Calculated properties

formula & symmetry & functional & energy separation between the two highest valence bands [eV] \\
\hline
Li2AgSbS4 & I-4 & DFT-r2SCAN & 0.00 \\
ZnAl2Br8 & C2/m & r2SCAN+rVV10 & 0.01 \\
elpasolite Cs2LiYCl6 & Fm-3m & r2SCAN+rVV10 & 0.00 \\
Ba3Si6O12N2 & P-3 & DFT-r2SCAN & 0.01 \\
Li2AgYBr6 & C2 & r2SCAN+rVV10 & 0.01 \\
Li2B6O9F2 & Cc & DFT-r2SCAN & 0.00 \\
Tb2S3 & Pnma & DFT-r2SCAN & 0.00 \\
C20H20N6O8Zn & P-1 & r2SCAN+rVV10 & 0.00 \\
Ag2In2TeSe3 & C2 & r2SCAN+rVV10 & 0.08 \\
Na4ErY3Se8 & R-3m & r2SCAN+rVV10 & 0.00 \\
α-B2O3 & P3121 & DFT-r2SCAN & 0.00 \\
BaCaZr8(PO4)12 & P-1 & DFT-r2SCAN & 0.00 \\